AgAlO2 (space group R3m), at 1.5 GPa by HSE06@PBE -> theoretical bandgap energy 2.37 eV; vs expt.: AgAlO2 (β, cristobalite type) at ambient pressure: band gap = 2.83 eV